When the AgPtY2(110) surface (space group P4/mmm, No. 123) (thickness t = 7.4 Å) is calculated with SCAN+rVV10 (remark: doubtful: it includes the strain energy of another functional's geometry), the surface energy per unit area is 1.27 J m-2.

When the PdBaAs(11-20) surface (space group P-6m2, No. 187) (thickness t = 8.6 Å) is calculated with PBEsol+SOC, the surface energy per unit area is 0.90 J m-2.

When the SnSc2N(11-20) surface (space group P63/mmc, No. 194) (thickness t = 4.9 Å) is calculated with r2SCAN+SOC (remark: doubtful: it includes the strain energy of another functional's geometry), the surface energy per unit area is 1.52 J m-2.

We ran DFT-r2SCAN on the SnCuSbSe3(010) surface (space group P21/m, No. 11) (thickness t = 8.0 Å) (remark: doubtful: it includes the strain energy of another functional's geometry) and found that its surface energy per unit area is 0.17 J m-2.

When the RuMoHf2(110) surface (space group P4/mmm, No. 123) (thickness t = 11.4 Å) is calculated with mBEEF (remark: doubtful: it includes the strain energy of another functional's geometry), the surface energy per unit area is 2.40 J m-2.

When the B20 manganese silicide(001) surface (thickness t = 6.7 Å) is calculated with DFT-r2SCAN (remark: doubtful: it includes the strain energy of another functional's geometry), the surface energy per unit area is 1.81 J m-2.

When the (010) surface of Ru2AgCu3 (space group Amm2) (3.8 Å film) is calculated with HISS (remark: doubtful: it includes the strain energy of another functional's geometry), the surface energy per unit area is 1.58 J m-2.

When the AuAgS2(010) surface (space group C2/m, No. 12) (thickness t = 5.4 Å) is calculated with DFT-PBEsol, the surface energy per unit area is 1.07 J m-2.